Simulation summary

Compound; Space group; System; Functional; Result
CuFePb; P4/nmm; -; DFT (PBEsol); "DOS near E_F (about ±0.2 eV) 0.603 states/eV per atom; electron spin polarization in an energy window around E_F -31.86 %; isotropic shear modulus μ (Hill approximation) 36.65 GPa; modulus of elasticity (Hill average) 97.43 GPa; single-crystal elastic constant C11 135.5 GPa; single-crystal elastic constant C12 107.6 GPa"
As₂FeHf₄Zr₂; Amm2; -3% uniaxial strain along [010], other dimensions held; SOGGA; "DOS near E_F (about ±0.2 eV) 0.880 states/eV per atom; strain energy per atom 13.47 meV per atom; stress along the uniaxial loading direction (positive for tension) -7.842 GPa"
TiIr2Al; Fm-3m; -; rVV10; "DOS near E_F (about ±0.2 eV) 1.303 states/eV per atom; average electron speed at the Fermi level 1.965 10⁵ m/s"
SrCo2Ga5; Immm; -; DFT-LDA; DOS near E_F (about ±0.2 eV) 0.581 states/eV per atom
Ca₃O₆Ru; C2/m; -; GAM; "DOS near E_F (about ±0.2 eV) 0.406 states/eV per atom; electron spin polarization in an energy window around E_F 99.97 %; largest single-site spin moment (m_max) 1.439 μ_B"
FePd₇; Fm-3m; +0.75% biaxial strain in the (110) plane; r2SCAN meta-GGA; "DOS near E_F (about ±0.2 eV) 1.039 states/eV per atom; electron spin polarization in an energy window around E_F -59.03 %; largest single-site spin moment (m_max) 3.642 μ_B; local orbital moment on the most magnetic species 0.065 μ_B; strain energy per atom 1.467 meV per atom; average in-plane stress (σ_xx + σ_yy)/2 (tensile > 0) 2.120 GPa"
Fe2PtAl3; P4/mmm; +1% uniaxial strain along [100]; r2SCAN+rVV10; "DOS near E_F (about ±0.2 eV) 0.584 states/eV per atom; electron spin polarization in an energy window around E_F -50.13 %; largest single-site spin moment (m_max) 0.296 μ_B"
FeMn₄Pd₃; Pmmm; -; r2SCAN meta-GGA; "DOS near E_F (about ±0.2 eV) 0.583 states/eV per atom; electron spin polarization in an energy window around E_F -53.82 %; largest single-site spin moment (m_max) 4.030 μ_B"